## pseudomorphic Nb film on Au(111)
r2SCAN+rVV10 results
smaller principal misfit strain relative to its own bcc (110) plane (tensile positive): -12.0 %
algebraically larger principal epitaxial strain, with the film's own bcc (110) as the unstrained reference (tensile positive): 7.8 %
lattice mismatch strain of the film against fcc (111) at the same volume per atom (positive if the film is stretched): -1.2 %

## V3GeN (Cmcm), r2SCAN structure, axes a < c < b
r2SCAN results
remark: a lower, magnetic state may exist
ρλ along the a axis at constant λ: 11.9 ×10⁻¹⁶ Ω m²
(ρ₀λ)_b, constant mean free path: 13.3 ×10⁻¹⁶ Ω m²
product of bulk resistivity and electron mean free path for current along c, with constant mean free path: 10.4 ×10⁻¹⁶ Ω m²
product of bulk resistivity and electron mean free path ρ_0λ (constant λ, conductivity averaged over directions): 11.8 ×10⁻¹⁶ Ω m²